Simulation summary

We ran r2SCAN meta-GGA on B diffusion along the Σ11 (113)[1-10] symmetric tilt grain boundary in fcc Ir (remark: this method missed its lab check) and found that its segregation energy from its most stable site in bulk Ir (negative if bound) is -1.12 eV.